Computed values

At the rev-vdW-DF2 level, H* on Ru(0001) in the presence of 1.9 adsorbed MeCp per nm² (lateral cell area: 1.59 nm²) shows a net Bader charge on the adsorbate of -0.28 e, a work function change on adsorption of 0.03 eV and a highest harmonic wavenumber of the adsorbate of 1102 cm-1.
According to rev-vdW-DF2, O atom adsorbed on Rh(211) at a Cl precoverage of 5.6 nm⁻² (lateral cell area: 1.07 nm²) has a net Bader charge on the adsorbate of -0.73 e, a work function change on adsorption of 0.01 eV and a highest harmonic wavenumber of the adsorbate of 475 cm-1.
According to rev-vdW-DF2, NH adsorbed on the mixed aluminum/nickel-terminated (110) face of NiAl already covered with 7.5 Al(CH3) species per square nanometer (lateral cell area: 0.94 nm²) (remark: an adsorbed state may be short-lived) has a net Bader charge on the adsorbate of -1.28 e, a work function change on adsorption of -0.16 eV and a highest harmonic wavenumber of the adsorbate of 3351 cm-1.
At the rev-vdW-DF2 level, MoBr4 adsorbed on Si-terminated tetragonal MoSi2(112) precovered with 7.3 H per nm² (1.24 nm² cell) (remark: the surface itself rearranges; the layer rearranges into a higher form than its reference, and a lower one may exist) shows a net Bader charge on the adsorbate of -1.03 e, a work function change on adsorption of 0.21 eV and a highest harmonic wavenumber of the adsorbate of 250 cm-1.
At the rev-vdW-DF2 level, Zr(C2H4)I3 on the Al-terminated (110) surface of D0₂₃ ZrAl3 shows a net Bader charge on the adsorbate of -1.87 e, a work function change on adsorption (one adsorbate per 1.47 nm²) of 0.03 eV and a highest harmonic wavenumber of the adsorbate of 2968 cm-1.
According to rev-vdW-DF2, atomic H adsorbed on Si-terminated CoSi2(111) precovered with 1.3 iPr-amd per nm² (1.49 nm² cell, iPr-amd: N,N'-diisopropylacetamidinate) has a net Bader charge on the adsorbate of -0.41 e, a work function change on adsorption of -0.02 eV and a highest harmonic wavenumber of the adsorbate of 1535 cm-1.
At the rev-vdW-DF2 level, atomic oxygen adsorbed on the Si-terminated (110) surface of Mo3Si with 3.0 preadsorbed CO per nm² (lateral cell area: 1.35 nm²) shows a net Bader charge on the adsorbate of -1.35 e, a work function change on adsorption of 0.08 eV and a highest harmonic wavenumber of the adsorbate of 606 cm-1.
According to rev-vdW-DF2, H adsorbed on the Si-terminated (112) surface of tetragonal WSi2 with 14.5 preadsorbed F atoms per nm² (lateral cell area: 1.24 nm²) (remark: the surface itself rearranges; the layer rearranges into a lower form than its reference; the layer has a lower arrangement that the search missed; may include a further rebuilding of the surface) has a net Bader charge on the adsorbate of -0.53 e, a work function change on adsorption of 0.01 eV and a highest harmonic wavenumber of the adsorbate of 1459 cm-1.
At the rev-vdW-DF2 level, SiHCl3 adsorbed on Si-terminated PtSi(011) (axes b < a < c) precovered with 3.8 CH2CHCH2 per nm² (lateral cell area: 1.58 nm²) shows a net Bader charge on the adsorbate of -0.02 e, a work function change on adsorption of 0.03 eV and a highest harmonic wavenumber of the adsorbate of 2232 cm-1.
At the rev-vdW-DF2 level, (CH3)3CNH2 adsorbed on the Ir(111) surface with 1.9 preadsorbed Cp ligands per nm² (lateral cell area: 1.61 nm²) (remark: the layer has a lower arrangement that the search missed) shows a net Bader charge on the adsorbate of 0.16 e, a work function change on adsorption of -0.45 eV and a highest harmonic wavenumber of the adsorbate of 3314 cm-1.
According to r2SCAN+rVV10, the RuCp2/Ti(0001) adsorption system with no coadsorbates (non-dissociative adsorption, θ = 0.84 nm⁻²) (remark: partly dissociated, with a bond stretched by over 18%; may include a change of the slab's magnetic state; the slab's magnetism is unchecked; the slab's magnetism is probably much exaggerated; some Bader basins are ill defined) has a net Bader charge on the adsorbate of -5.32 e.
According to r2SCAN+rVV10, MeOH adsorbed on Si(111), with one OH on each top Si atom (non-dissociative adsorption, θ = 0.87 nm⁻²) (remark: an idealized termination) has a net Bader charge on the adsorbate of 0.03 e and a vacuum level shift on adsorption of -0.31 eV.